Relaxed structures from a DFT study of these cases:
- a regular Si-Si bond with added 2 H near the interface of Si4O5N2 on Si(001)
- a regular Si-Si bond near the interface of Si4O5N2 on Si(001)

They can include metastable forms and reference structures, such as a clean host or a free molecule. Learned potentials proposed many of the starting structures, and made any amorphous part.

A periodic cell (H8N22O54Si154, charge +2), relaxed in r2SCAN:
238
Lattice="11.5491 0 0 0 11.5491 0 -0.5436 -0.5228 28.8671" pbc="T T T"
O 10.899 7.263 0.132
O 0.401 11.33 0.284
O 3.317 11.27 0.329
Si 4.439 7.478 0.523
Si 10.305 11.396 0.488
Si 9.354 3.811 0.613
O 5.067 5.959 0.584
Si 4.95 11.157 0.636
Si 2.191 3.572 0.673
Si 5.203 3.167 0.775
Si 2.169 7.609 0.948
Si 9.475 7.435 0.996
Si 1.845 11.331 1.111
Si 9.572 1.756 1.821
H 5.631 4.171 1.88
O 5.403 7.85 1.873
Si 1.786 5.552 2.011
Si 9.554 9.562 1.951
Si 5.494 1.379 2.147
Si 1.832 1.816 2.213
Si 9.416 5.519 2.233
Si 5.507 5.882 2.216
Si 5.511 9.52 2.32
Si 1.806 9.415 2.381
Si 7.594 1.711 3.266
Si 11.358 1.849 3.418
Si 7.615 9.599 3.382
Si 11.42 5.562 3.454
Si 7.488 5.658 3.496
Si 11.329 9.444 3.521
Si 3.688 1.736 3.619
Si 3.602 5.63 3.558
Si 3.666 9.542 3.758
Si 7.481 3.646 4.737
Si 11.357 7.503 4.838
Si 7.534 7.634 4.79
Si 11.362 11.439 4.787
Si 7.562 11.456 4.803
Si 3.71 3.702 4.904
Si 11.383 3.695 4.865
Si 3.661 7.537 4.959
Si 3.641 11.451 5.041
Si 1.752 3.688 6.236
Si 5.639 3.68 6.226
Si 9.412 3.703 6.163
Si 1.704 7.546 6.248
Si 9.436 7.542 6.197
Si 5.637 7.558 6.221
Si 5.65 11.422 6.223
Si 9.465 11.433 6.184
Si 1.667 11.434 6.255
Si 9.45 9.495 7.542
Si 1.727 1.783 7.612
Si 5.621 1.765 7.594
Si 9.443 1.788 7.564
Si 1.739 5.62 7.601
Si 5.646 5.624 7.576
Si 9.419 5.619 7.564
Si 1.701 9.494 7.569
Si 5.613 9.49 7.574
Si 3.677 1.752 8.927
Si 7.532 1.76 8.946
Si 3.693 5.631 8.935
Si 11.351 5.622 8.949
Si 3.645 9.5 8.893
Si 7.536 9.495 8.928
Si 11.355 9.501 8.937
Si 11.36 1.78 8.953
Si 7.532 5.627 8.969
Si 3.657 -0.163 10.298
Si 7.52 -0.153 10.333
Si -0.177 -0.146 10.331
Si -0.18 3.686 10.307
Si 3.682 3.673 10.272
Si 7.518 3.676 10.288
Si -0.176 7.587 10.286
Si 3.657 7.596 10.269
Si 7.529 7.584 10.293
Si 9.432 3.639 11.63
Si 1.768 3.652 11.646
Si 5.594 3.682 11.641
Si 9.46 7.606 11.642
Si 5.581 7.66 11.622
Si 1.762 -0.165 11.701
Si 5.562 -0.157 11.674
Si 9.451 -0.148 11.696
Si 1.744 7.559 11.667
Si 9.476 5.611 12.851
Si 5.533 5.693 12.857
Si 5.559 1.758 13.03
Si 1.751 5.583 12.97
Si 1.745 1.756 13.075
Si 9.438 1.761 13.074
Si 1.801 9.464 13.088
Si 5.612 9.525 13.121
Si 9.446 9.497 13.084
Si 7.511 5.771 14.052
Si -0.218 5.432 14.257
Si 3.689 5.67 14.316
Si 7.474 1.722 14.395
Si -0.154 9.419 14.406
Si -0.186 1.706 14.454
Si 3.672 1.811 14.452
Si 3.71 9.46 14.537
Si 7.552 9.626 14.524
Si 7.319 3.855 15.296
Si -0.129 7.361 15.529
Si 7.519 7.549 15.595
Si -0.185 -0.241 15.819
Si 3.736 -0.103 15.83
Si -0.268 3.609 15.848
Si 3.607 3.806 15.758
Si 3.725 7.472 15.877
Si 7.618 -0.016 16.07
Si 9.06 3.851 16.755
Si 5.617 4.442 16.812
Si 9.479 7.082 16.77
Si 5.768 6.796 16.95
Si 1.678 6.875 16.933
Si 1.746 0.172 17.035
H 1.728 1.671 17.052
Si 1.699 4.369 17.075
Si 5.579 -0.046 17.328
N 9.277 5.426 17.407
Si 9.677 -0.043 17.482
O 8.3 2.758 17.798
O 1.362 7.841 18.235
O 5.358 10.108 18.23
O 6.034 3.952 18.361
N 9.766 7.628 18.414
O 10.241 1.112 18.54
N 5.65 1.337 18.454
O 6.262 6.973 18.513
O 9.465 10.233 18.471
Si 6.898 2.6 18.623
O 1.983 3.706 18.562
Si 9.695 6 18.937
Si 1.84 -0.06 19.369
O 11.126 5.427 19.449
Si 9.378 8.928 19.419
N 3.554 -0.11 19.645
O 3.408 8.659 19.579
Si 4.42 9.931 19.568
Si 1.799 8.368 19.691
Si 4.538 1.312 19.81
Si 7.126 7.053 19.879
Si 10.865 1.316 20.04
N 1.043 1.481 19.965
Si 1.919 3.031 20.037
N 7.791 8.653 20.017
O 7.395 2.323 20.134
N 8.476 5.912 20.118
N 1.177 9.984 20.063
N 3.481 2.522 20.594
O 1.346 7.093 20.685
O 7.553 -0.307 20.814
Si 0.443 5.69 20.799
O 10.356 9.015 20.768
O 5.404 9.695 20.833
O 10.599 -0.007 20.927
O 10.141 2.498 20.898
H 6.149 6.821 20.945
O 1.323 4.29 20.984
Si 7.01 9.738 21.063
Si 7.044 1.178 21.247
Si -0.119 10.182 21.174
N 5.363 1.151 21.375
Si 9.009 5.622 21.71
N 10.742 5.849 22.014
H 2.882 0.537 22.13
Si 3.875 1.614 22.084
O 8.616 4.145 22.242
Si 9.248 2.66 22.26
O 7.995 1.638 22.475
O 8.103 6.655 22.582
O 7.32 9.261 22.606
O 0.516 10.341 22.679
Si 7.237 7.804 23.293
O 5.643 7.407 23.353
O 10.177 2.441 23.563
O 3.952 2.033 23.686
H 1.367 4.844 23.662
Si 10.962 6.15 23.686
O 10.787 7.738 24.034
H 7.008 4.532 24.199
Si 0.983 10.861 24.153
N 0.865 5.454 24.294
O 3.206 8.086 24.327
O 2.506 -0.118 24.382
O 9.678 5.519 24.479
O 0.057 0.538 24.641
Si 4.694 7.532 24.646
Si 3.559 0.986 24.904
Si 10.479 1.651 24.927
N 7.833 7.729 24.91
N 7.109 4.942 25.122
N 0.863 9.463 25.137
Si 8.402 6.081 25.291
Si 10.888 8.732 25.312
O 4.91 0.268 25.446
O 4.59 6.037 25.361
O 9.777 9.896 25.415
Si 2.18 8.486 25.544
O 9.195 0.909 25.59
H 5.287 3.009 25.804
N 5.373 8.616 25.793
Si 1.333 5.545 25.942
O 10.991 2.75 25.991
Si 7.061 8.806 26.018
N 7.274 10.525 26.028
O 3.025 1.908 26.149
Si 5.762 5.211 26.11
O 1.825 7.056 26.231
Si 8.906 11.001 26.229
O 2.496 4.476 26.391
N 5.128 3.577 26.647
Si 5.935 -0.13 26.655
O 10.847 7.874 26.681
O 2.954 9.345 26.669
N 8.839 6.104 26.935
Si 3.291 3.238 27.029
N -0.003 5.236 26.985
Si 4.459 9.084 27.149
O 6.496 1.274 27.28
Si -0.379 3.596 27.338
Si 10.436 6.479 27.396
O 6.271 5.928 27.459
O 7.405 8.321 27.539
O 9.223 10.995 27.825
N 5.106 10.503 27.888
Si 6.165 2.698 27.961
Si 7.614 6.749 27.952
O 0.828 2.869 28.135
O 4.447 7.863 28.207
O 9.963 3.55 28.382
O 7.483 3.425 28.486
H 1.097 7.37 28.476
N 3.227 3.008 28.75

A periodic cell (H8N22O54Si154, charge +2), relaxed in r2SCAN:
238
Lattice="11.5491 0 0 0 11.5491 0 -0.5436 -0.5228 28.8671" pbc="T T T"
O 10.907 7.205 0.128
O 0.419 11.35 0.292
O 3.345 11.368 0.345
Si 10.321 11.416 0.483
Si 9.171 3.766 0.552
Si 4.491 7.256 0.553
Si 4.982 11.307 0.59
Si 2.107 3.589 0.66
O 5.245 5.627 0.928
Si 2.197 7.496 0.946
Si 4.798 3.858 0.974
Si 9.476 7.428 0.971
Si 1.867 11.367 1.11
Si 9.625 1.785 1.812
Si 5.631 1.759 1.912
O 5.475 7.754 1.872
Si 9.59 9.556 1.928
Si 1.77 5.529 2.096
Si 1.879 1.842 2.226
H 3.909 4.027 2.154
Si 9.398 5.498 2.183
Si 1.869 9.395 2.314
Si 5.546 9.563 2.311
Si 5.583 6.141 2.62
Si 7.636 1.771 3.225
Si 11.402 1.875 3.412
Si 7.654 9.589 3.37
Si 3.821 1.83 3.513
Si 11.379 5.571 3.469
Si 11.382 9.442 3.483
Si 7.599 5.652 3.622
Si 3.559 5.714 3.698
Si 3.7 9.532 3.736
Si 11.401 11.451 4.749
Si 7.569 -0.061 4.752
Si 7.526 3.626 4.799
Si 11.362 7.527 4.837
Si 7.571 7.674 4.849
Si 3.722 -0.038 4.934
Si 3.731 3.717 4.935
Si 11.396 3.704 4.878
Si 3.654 7.613 5.061
Si 9.489 -0.097 6.141
Si 1.732 -0.073 6.181
Si 5.68 -0.107 6.198
Si 1.767 3.71 6.248
Si 9.45 3.709 6.202
Si 9.473 7.58 6.237
Si 5.66 3.698 6.252
Si 1.68 7.589 6.292
Si 5.66 7.591 6.266
Si 9.466 9.544 7.548
Si 1.751 1.792 7.596
Si 5.639 1.771 7.596
Si 9.469 1.782 7.567
Si 1.754 5.643 7.614
Si 5.666 5.643 7.598
Si 9.443 5.639 7.581
Si 5.636 9.534 7.587
Si 1.72 9.561 7.558
Si -0.163 1.782 8.95
Si 3.693 1.764 8.925
Si 7.552 1.767 8.946
Si 3.707 5.652 8.946
Si 3.658 9.528 8.892
Si 7.556 9.529 8.939
Si 11.376 9.555 8.935
Si 7.554 5.649 8.982
Si 11.371 5.643 8.963
Si 3.666 -0.143 10.305
Si 7.533 -0.131 10.348
Si -0.165 3.695 10.303
Si 3.694 3.686 10.271
Si 7.533 3.688 10.286
Si -0.158 7.623 10.275
Si 3.669 7.622 10.27
Si 7.543 7.61 10.297
Si -0.164 -0.119 10.351
Si 1.778 3.665 11.645
Si 5.606 3.694 11.638
Si 9.446 3.65 11.627
Si 9.478 7.632 11.637
Si 5.591 7.681 11.622
Si 1.775 -0.147 11.712
Si 5.57 -0.14 11.68
Si 9.462 -0.126 11.709
Si 1.754 7.582 11.666
Si 9.488 5.629 12.839
Si 5.54 5.709 12.851
Si 5.564 1.774 13.033
Si 1.756 5.6 12.963
Si 1.752 1.774 13.081
Si 9.444 1.782 13.08
Si 1.806 9.481 13.094
Si 5.618 9.541 13.124
Si 9.453 9.514 13.088
Si 7.521 5.787 14.041
Si -0.213 5.445 14.252
Si 3.692 5.684 14.31
Si 7.478 1.735 14.396
Si -0.15 9.433 14.411
Si -0.181 1.721 14.457
Si 3.676 1.827 14.454
Si 3.713 9.474 14.537
Si 7.557 9.641 14.524
Si 7.321 3.87 15.286
Si -0.131 7.371 15.528
Si 7.521 7.56 15.588
Si -0.191 -0.226 15.822
Si 3.729 -0.089 15.827
Si -0.267 3.624 15.846
Si 3.607 3.822 15.756
Si 3.723 7.484 15.873
Si 7.615 -0.004 16.07
Si 9.056 3.859 16.75
Si 5.618 4.457 16.804
Si 9.476 7.088 16.769
Si 5.765 6.809 16.939
Si 1.674 6.884 16.931
Si 1.74 0.183 17.034
H 1.726 1.682 17.049
Si 1.697 4.379 17.077
Si 5.572 -0.035 17.321
N 9.267 5.433 17.399
Si 9.669 -0.036 17.489
O 8.294 2.763 17.785
O 1.35 7.849 18.227
O 5.35 10.114 18.213
O 6.036 3.963 18.349
N 5.64 1.35 18.439
N 9.754 7.631 18.411
O 6.249 6.989 18.5
O 9.455 10.232 18.463
O 10.225 1.109 18.556
Si 6.892 2.606 18.615
O 1.977 3.711 18.559
Si 9.676 6.003 18.936
Si 1.828 -0.056 19.367
O 11.107 5.429 19.442
Si 9.365 8.931 19.417
N 3.544 -0.104 19.62
O 3.396 8.663 19.562
Si 4.407 9.937 19.55
Si 1.788 8.371 19.686
Si 4.525 1.319 19.797
Si 7.106 7.061 19.873
N 1.031 1.484 19.961
Si 1.905 3.035 20.037
N 7.777 8.658 20.011
Si 10.856 1.313 20.056
O 7.388 2.324 20.123
N 8.448 5.914 20.105
N 1.167 9.986 20.058
N 3.466 2.519 20.587
O 1.328 7.095 20.674
O 7.546 -0.305 20.801
Si 0.418 5.694 20.798
O 10.344 9.014 20.761
O 5.389 9.702 20.814
O 10.13 2.495 20.907
H 6.117 6.832 20.929
O 10.606 -0.009 20.95
O 1.296 4.289 20.978
Si 6.993 9.744 21.055
Si 7.031 1.179 21.237
Si -0.123 10.17 21.18
N 5.351 1.146 21.353
Si 8.972 5.629 21.704
N 10.703 5.863 21.998
H 2.871 0.51 22.095
Si 3.86 1.592 22.074
O 8.592 4.147 22.229
Si 9.227 2.663 22.263
O 7.977 1.638 22.468
O 8.063 6.674 22.56
O 7.281 9.27 22.598
O 0.514 10.276 22.685
Si 7.2 7.815 23.292
O 5.609 7.413 23.372
O 10.151 2.443 23.571
O 3.94 1.992 23.666
H 1.141 4.621 23.663
Si 10.917 6.133 23.677
O 10.796 7.713 24.072
H 6.96 4.498 24.24
N 0.792 5.372 24.247
Si 0.983 10.822 24.154
O 2.491 -0.142 24.369
O 9.609 5.52 24.447
O 3.187 8.096 24.354
O 0.025 0.494 24.595
Si 4.663 7.505 24.67
Si 3.569 0.95 24.89
Si 10.466 1.614 24.911
N 7.822 7.764 24.898
N 7.018 5.042 25.092
N 0.862 9.448 25.177
Si 8.347 6.104 25.268
Si 10.885 8.715 25.345
O 4.885 0.147 25.395
O 4.511 6.04 25.408
O 9.764 9.87 25.445
O 9.176 0.878 25.571
Si 2.144 8.414 25.573
N 5.352 8.563 25.84
Si 1.275 5.432 25.888
O 11.012 2.677 25.995
Si 7.04 8.803 26.024
N 7.249 10.52 26.047
Si 5.68 5.17 26.134
O 3.06 1.84 26.155
O 1.73 6.96 26.16
Si 8.883 10.983 26.234
H 7.592 2.897 26.289
O 2.442 4.366 26.259
Si 5.856 -0.199 26.654
O 10.848 7.866 26.722
N 5.107 3.645 26.754
O 2.909 9.139 26.802
Si 3.409 3.237 26.907
N 8.818 6.122 26.908
N -0.064 5.165 26.971
Si 4.443 8.948 27.216
Si 6.534 2.742 27.272
Si 10.999 3.553 27.336
Si 10.42 6.449 27.379
O 6.199 1.168 27.454
O 6.257 5.94 27.47
O 7.405 8.333 27.548
O 9.221 11.016 27.831
Si 7.601 6.755 27.932
N 5.073 10.392 27.89
O 9.589 3.526 28.132
O 4.492 7.709 28.295
O 0.476 2.834 28.357
H 1.218 7.193 28.429
N 3.087 3.152 28.617
O 7.103 3.227 28.754

A periodic cell (H8N22O54Si154, charge +2), relaxed in r2SCAN:
238
Lattice="11.5491 0 0 0 11.5491 0 -0.5436 -0.5228 28.8671" pbc="T T T"
O 10.882 7.266 0.148
O 0.384 11.314 0.318
O 3.29 11.326 0.358
Si 10.29 11.404 0.502
Si 9.195 3.786 0.573
O 5.229 6.038 0.615
Si 4.58 7.522 0.649
Si 4.936 11.249 0.601
Si 2.22 3.552 0.681
Si 9.442 7.43 0.981
Si 2.276 7.567 1.009
Si 1.827 11.329 1.134
Si 4.81 3.403 1.202
Si 9.584 1.77 1.844
O 5.548 8.095 1.835
Si 9.536 9.557 1.969
Si 5.576 1.449 2.078
H 3.603 3.519 2.118
Si 5.557 5.359 2.104
Si 1.833 5.527 2.072
Si 9.401 5.497 2.212
Si 1.829 1.798 2.263
Si 5.519 9.672 2.314
Si 1.819 9.388 2.397
Si 7.617 1.711 3.278
Si 11.363 1.836 3.437
Si 11.419 5.546 3.424
Si 7.612 9.656 3.408
Si 3.688 5.612 3.547
Si 7.463 5.62 3.465
Si 11.329 9.447 3.515
Si 3.74 1.676 3.603
Si 3.675 9.559 3.768
Si 7.518 7.627 4.742
Si 7.594 -0.068 4.844
Si 7.51 3.645 4.754
Si 11.362 7.487 4.824
Si 11.368 11.426 4.812
Si 3.72 3.672 4.898
Si 11.387 3.698 4.873
Si 3.705 7.527 4.936
Si 3.666 11.436 5.082
Si 9.483 -0.111 6.218
Si 1.768 3.679 6.228
Si 5.649 3.664 6.22
Si 9.428 3.696 6.175
Si 1.73 7.54 6.211
Si 9.422 7.542 6.16
Si 5.657 7.561 6.214
Si 5.676 11.418 6.249
Si 1.678 -0.113 6.268
Si 9.43 5.627 7.549
Si 9.459 9.479 7.537
Si 1.735 1.787 7.621
Si 5.633 1.768 7.609
Si 9.465 1.794 7.586
Si 1.754 5.62 7.583
Si 5.651 5.618 7.561
Si 1.722 9.478 7.56
Si 5.636 9.481 7.583
Si 3.686 1.752 8.931
Si 3.704 5.634 8.922
Si 11.363 5.632 8.929
Si 3.663 9.495 8.889
Si 7.553 9.489 8.934
Si 11.366 9.494 8.922
Si 7.546 1.758 8.953
Si 11.374 1.781 8.966
Si 7.541 5.63 8.952
Si -0.162 -0.154 10.321
Si 3.668 -0.164 10.296
Si 7.534 -0.155 10.33
Si -0.165 3.7 10.297
Si 3.687 3.681 10.265
Si 7.527 3.685 10.278
Si -0.16 7.585 10.275
Si 3.668 7.591 10.263
Si 7.539 7.575 10.287
Si 9.444 3.645 11.618
Si 1.775 3.663 11.642
Si 5.603 3.687 11.632
Si 9.473 7.609 11.631
Si 5.592 7.66 11.62
Si 1.769 -0.168 11.698
Si 5.575 -0.159 11.672
Si 9.466 -0.152 11.686
Si 1.755 7.565 11.663
Si 9.489 5.615 12.837
Si 5.534 5.694 12.851
Si 5.567 1.765 13.02
Si 1.761 5.593 12.962
Si 1.753 1.76 13.061
Si 9.451 1.762 13.053
Si 1.81 9.465 13.087
Si 5.62 9.525 13.115
Si 9.456 9.497 13.074
Si 7.523 5.776 14.046
Si -0.209 5.439 14.254
Si 3.693 5.677 14.32
Si -0.18 1.71 14.447
Si 7.489 1.724 14.387
Si 3.676 1.815 14.444
Si -0.151 9.425 14.409
Si 3.717 9.465 14.535
Si 7.564 9.629 14.519
Si 7.324 3.859 15.282
Si -0.119 7.364 15.528
Si 7.53 7.552 15.586
Si 3.612 3.808 15.749
Si -0.18 -0.231 15.814
Si 3.734 -0.097 15.822
Si -0.256 3.616 15.832
Si 3.735 7.481 15.878
Si 7.624 -0.013 16.06
Si 9.065 3.855 16.757
Si 5.625 4.45 16.804
Si 9.488 7.078 16.782
Si 1.683 6.882 16.941
Si 1.747 0.178 17.039
H 1.725 1.676 17.033
Si 5.781 6.805 16.952
Si 1.706 4.372 17.08
Si 5.579 -0.038 17.322
N 9.286 5.423 17.41
Si 9.688 -0.033 17.497
O 8.299 2.756 17.773
O 1.36 7.848 18.231
O 5.357 10.107 18.201
O 6.046 3.957 18.343
N 5.65 1.347 18.431
N 9.769 7.629 18.411
O 10.235 1.124 18.55
O 6.285 6.975 18.502
O 9.48 10.227 18.454
Si 6.9 2.599 18.616
O 1.981 3.7 18.553
Si 9.695 6.003 18.956
Si 1.84 -0.057 19.378
Si 9.383 8.932 19.423
O 11.127 5.437 19.456
Si 4.422 9.934 19.549
N 3.558 -0.106 19.608
O 3.41 8.661 19.554
Si 1.802 8.37 19.695
Si 4.537 1.317 19.799
Si 7.13 7.064 19.89
N 1.04 1.482 19.961
Si 1.919 3.033 20.041
N 7.793 8.667 20.005
Si 10.862 1.32 20.061
O 7.405 2.327 20.116
N 8.475 5.923 20.124
N 1.181 9.986 20.057
N 3.481 2.518 20.575
O 1.348 7.096 20.678
O 7.56 -0.294 20.784
Si 0.436 5.695 20.822
O 10.368 9.012 20.758
O 5.409 9.706 20.805
O 10.598 -0.017 20.92
O 10.146 2.498 20.922
H 6.127 6.838 20.931
O 1.316 4.289 20.974
Si 7.014 9.755 21.057
Si 7.049 1.185 21.239
Si -0.11 10.18 21.185
N 5.368 1.152 21.346
Si 8.999 5.649 21.736
N 10.737 5.862 22.03
H 2.902 0.508 22.087
Si 3.879 1.601 22.077
O 8.603 4.16 22.228
Si 9.241 2.68 22.284
O 7.993 1.647 22.466
O 8.084 6.712 22.553
O 7.315 9.294 22.593
O 0.534 10.338 22.672
O 5.622 7.463 23.349
Si 7.215 7.842 23.305
O 3.947 2.032 23.649
O 10.15 2.478 23.598
Si 10.948 6.143 23.723
H 1.179 4.639 23.759
O 10.797 7.729 24.078
H 7.016 4.481 24.249
Si 0.984 10.873 24.161
N 0.829 5.406 24.32
O 3.18 8.122 24.317
O 2.486 -0.074 24.372
O 9.617 5.537 24.452
O 0.017 0.535 24.597
Si 4.664 7.548 24.648
Si 3.569 1.017 24.904
Si 10.475 1.66 24.95
N 7.83 7.796 24.906
N 7.026 5.082 25.062
N 0.844 9.482 25.143
O 4.512 6.07 25.348
Si 8.355 6.129 25.282
Si 10.877 8.746 25.347
O 4.893 0.223 25.399
Si 2.148 8.476 25.54
O 9.759 9.906 25.45
O 9.191 0.92 25.613
N 5.351 8.625 25.804
O 11.035 2.728 26.017
Si 1.324 5.496 25.974
Si 7.033 8.848 26.025
N 7.244 10.568 26.045
O 3.063 1.936 26.135
Si 5.679 5.216 26.099
O 1.762 7.04 26.195
Si 8.877 11.014 26.249
H 7.647 2.98 26.31
O 2.483 4.447 26.42
Si 5.863 -0.125 26.663
N 5.15 3.688 26.731
O 10.85 7.9 26.724
O 2.91 9.326 26.677
N 8.828 6.15 26.92
Si 3.47 3.274 26.984
N -0.041 5.217 27.021
Si 4.414 9.056 27.159
Si 6.571 2.812 27.273
O 6.246 1.234 27.449
Si -0.481 3.586 27.378
O 6.261 6.049 27.379
Si 10.424 6.491 27.405
O 7.426 8.39 27.546
Si 7.592 6.803 27.92
N 5.054 10.476 27.88
O 9.204 11.025 27.85
O 9.671 3.509 28.196
O 4.364 7.843 28.205
O 0.601 2.875 28.339
H 1.188 7.297 28.532
N 3.218 2.996 28.681
O 7.142 3.27 28.763

A periodic cell (H8N22O54Si154), relaxed in r2SCAN:
238
Lattice="11.5491 0 0 0 11.5491 0 -0.5436 -0.5228 28.8671" pbc="T T T"
O 10.891 7.314 0.18
O 0.411 11.329 0.275
O 3.31 11.307 0.322
Si 9.057 3.815 0.547
Si 10.317 11.428 0.519
O 5.161 6.038 0.594
Si 4.95 11.264 0.638
Si 2.226 3.551 0.656
Si 4.564 7.54 0.669
Si 5.286 3.328 0.804
Si 2.269 7.581 1.041
Si 9.463 7.439 1.061
Si 1.849 11.345 1.117
H 7.679 3.529 1.287
Si 9.625 1.812 1.802
O 5.585 8.096 1.807
Si 5.5 5.254 2.049
Si 1.804 5.51 2.034
Si 9.549 9.59 1.973
Si 5.548 1.483 2.105
Si 1.866 1.819 2.229
Si 9.383 5.468 2.211
Si 5.549 9.674 2.297
Si 1.818 9.425 2.391
Si 7.644 1.702 3.242
Si 11.387 1.837 3.41
Si 7.418 5.62 3.425
Si 11.401 5.555 3.418
Si 7.625 9.656 3.415
Si 3.665 5.56 3.507
Si 11.339 9.451 3.527
Si 3.745 1.726 3.6
Si 3.698 9.561 3.742
Si 7.515 3.64 4.713
Si 7.509 7.609 4.722
Si 7.603 -0.054 4.831
Si 11.396 3.694 4.848
Si 11.366 7.487 4.814
Si 11.387 11.445 4.794
Si 3.72 3.679 4.907
Si 3.71 7.509 4.88
Si 3.67 11.455 5.039
Si 9.421 7.532 6.145
Si 9.498 -0.109 6.2
Si 1.761 3.68 6.227
Si 5.667 3.667 6.206
Si 9.428 3.696 6.152
Si 1.745 7.533 6.19
Si 5.651 7.557 6.195
Si 5.677 11.424 6.226
Si 1.697 11.434 6.252
Si 9.431 5.622 7.538
Si 1.729 9.475 7.537
Si 9.463 9.478 7.516
Si 1.739 1.782 7.61
Si 5.638 1.768 7.594
Si 9.467 1.795 7.57
Si 1.759 5.623 7.575
Si 5.661 5.62 7.55
Si 5.627 9.483 7.559
Si 3.692 1.756 8.922
Si 7.549 1.76 8.944
Si 3.711 5.631 8.915
Si 7.546 5.628 8.949
Si 11.367 5.629 8.924
Si 3.662 9.496 8.88
Si 7.552 9.49 8.912
Si 11.375 9.487 8.906
Si 11.378 1.781 8.957
Si -0.163 -0.158 10.313
Si 3.668 -0.165 10.287
Si 7.534 -0.158 10.322
Si -0.164 3.696 10.296
Si 3.694 3.679 10.264
Si 7.531 3.682 10.279
Si -0.16 7.586 10.272
Si 3.672 7.595 10.258
Si 7.543 7.582 10.281
Si 9.447 3.646 11.62
Si 1.78 3.661 11.639
Si 5.606 3.687 11.633
Si 9.475 7.609 11.629
Si 5.594 7.661 11.613
Si 1.772 -0.166 11.691
Si 5.574 -0.157 11.665
Si 9.466 -0.152 11.684
Si 1.758 7.561 11.658
Si 9.489 5.617 12.845
Si 5.544 5.697 12.853
Si 5.568 1.76 13.022
Si 1.762 5.589 12.966
Si 1.753 1.759 13.064
Si 9.45 1.763 13.059
Si 1.809 9.466 13.083
Si 5.622 9.526 13.114
Si 9.457 9.498 13.077
Si 7.524 5.776 14.046
Si -0.207 5.442 14.255
Si 3.698 5.675 14.315
Si -0.178 1.715 14.445
Si 7.485 1.727 14.386
Si 3.678 1.815 14.444
Si -0.147 9.425 14.405
Si 3.717 9.464 14.531
Si 7.562 9.629 14.517
Si 7.33 3.861 15.291
Si -0.122 7.368 15.535
Si 7.53 7.552 15.592
Si -0.183 -0.229 15.816
Si 3.736 -0.098 15.826
Si -0.262 3.617 15.843
Si 3.611 3.81 15.755
Si 3.731 7.479 15.877
Si 7.622 -0.011 16.065
Si 9.066 3.859 16.755
Si 5.622 4.448 16.803
Si 9.486 7.085 16.775
Si 5.775 6.801 16.942
Si 1.684 6.883 16.939
Si 1.747 0.176 17.037
H 1.735 1.675 17.065
Si 1.702 4.375 17.075
Si 5.58 -0.04 17.321
N 9.28 5.43 17.42
Si 9.68 -0.03 17.481
O 8.302 2.765 17.796
O 1.369 7.843 18.248
O 5.359 10.114 18.229
N 5.65 1.346 18.447
O 6.037 3.961 18.356
N 9.771 7.633 18.421
O 10.232 1.128 18.546
O 6.269 6.979 18.508
O 9.484 10.24 18.469
Si 6.897 2.607 18.617
O 1.973 3.717 18.568
Si 9.693 6.008 18.951
Si 1.835 -0.054 19.373
Si 9.386 8.939 19.42
O 11.117 5.436 19.475
N 3.552 -0.102 19.632
O 3.407 8.668 19.593
Si 4.42 9.942 19.567
Si 1.797 8.375 19.705
Si 4.534 1.322 19.802
Si 7.126 7.071 19.877
Si 10.857 1.326 20.048
N 1.035 1.488 19.969
Si 1.913 3.039 20.042
N 7.793 8.671 20.006
O 7.395 2.338 20.128
N 8.472 5.93 20.131
N 1.175 9.991 20.077
N 3.474 2.524 20.585
O 1.34 7.101 20.7
O 7.557 -0.288 20.799
Si 0.433 5.698 20.828
O 10.356 9.023 20.774
O 5.411 9.708 20.829
O 10.584 -0.005 20.916
O 10.144 2.502 20.925
H 6.14 6.851 20.936
O 1.312 4.293 20.992
Si 7.017 9.758 21.056
Si 7.039 1.193 21.242
Si -0.124 10.196 21.19
N 5.361 1.159 21.359
Si 8.995 5.639 21.731
N 10.726 5.865 22.04
H 2.897 0.507 22.094
Si 3.867 1.604 22.082
O 8.604 4.154 22.247
Si 9.245 2.668 22.287
O 7.986 1.649 22.473
O 8.057 6.659 22.589
O 7.345 9.284 22.593
O 0.492 10.38 22.691
O 5.613 7.482 23.332
Si 7.208 7.836 23.289
O 10.144 2.466 23.608
O 3.926 2.044 23.654
Si 10.947 6.159 23.723
H 1.204 4.693 23.763
O 10.756 7.738 24.086
H 6.922 4.661 24.219
Si 0.963 10.898 24.179
N 0.826 5.443 24.326
O 3.189 8.083 24.332
O 2.472 -0.066 24.362
O 9.618 5.538 24.472
O 0.019 0.563 24.67
Si 4.685 7.555 24.658
Si 3.547 1.028 24.913
N 7.765 7.738 24.917
Si 10.445 1.674 24.989
N 0.843 9.481 25.13
N 7.144 4.875 25.194
O 4.67 6.024 25.274
Si 8.434 6.194 25.342
O 4.867 0.227 25.398
Si 10.877 8.755 25.359
O 9.742 9.896 25.441
Si 2.158 8.493 25.547
O 9.152 0.907 25.595
H 7.617 4.044 25.566
N 5.337 8.619 25.825
Si 1.306 5.528 25.99
N 7.238 10.543 26.023
O 2.999 1.937 26.133
O 10.897 2.785 26.056
Si 7.011 8.838 26.058
Si 5.64 5.165 26.236
O 1.78 7.062 26.208
Si 8.866 11.007 26.265
O 2.469 4.475 26.386
Si 5.879 -0.105 26.643
O 2.92 9.378 26.648
N 5.056 3.667 26.731
O 10.853 7.899 26.723
Si 3.366 3.27 27.018
N -0.029 5.24 27.037
N 8.846 6.16 26.961
Si 4.405 9.096 27.187
O 6.411 1.281 27.259
Si -0.462 3.604 27.447
O 6.274 6.051 27.413
Si 10.451 6.504 27.462
O 7.429 8.374 27.556
O 9.212 10.998 27.846
Si 6.112 2.774 27.856
N 5.074 10.518 27.879
O 7.56 3.478 27.969
Si 7.61 6.802 27.999
O 0.754 2.846 28.189
O 4.33 7.855 28.195
O 9.889 3.618 28.48
H 1.215 7.296 28.546
N 3.23 2.985 28.729
